{"compound": "K5Co2Fe3O10", "space_group": "P4", "method": "r2SCAN+U", "maximum local magnetic moment [μ_B]": 3.66, "μ0M [T]": 0.04, "E(lowest non-FM order) − E(FM) [meV per magnetic atom]": -75}
{"compound": "TmTaO4", "space_group": "P2/c", "method": "DFT-HSE06", "remark": "4f levels left out", "computed band gap [eV]": 5.91}
{"compound": "CrWCl6", "space_group": "P-31m", "method": "r2SCAN+U", "V/N [Å³/atom]": 26.8}
{"compound": "Li2Fe2OSe3", "space_group": "C2, monoclinic", "method": "DFT-r2SCAN", "largest altermagnetic band splitting [eV]": 0.38, "mean altermagnetic spin-splitting energy ⟨ΔE⟩ [eV]": 0.101, "energy gain of the most stable altermagnetic configuration over the lowest non-altermagnetic one [meV per magnetic atom]": 80.7}